Computed values

- substitutional Mo on the Co sublattice at the Σ5 (310)/[001] STGB in fluorite CoSi2, solute on the Co site 1.8 Å away from the interface plane, boundary area of 0.89 nm² per solute atom: r2SCAN meta-GGA (remark: not checked against measurements; a lower, rearranged form isn't counted) segregation energy from its most stable form, off the lattice sites beside an empty Co site, in bulk CoSi2 (negative if bound) -1.14 eV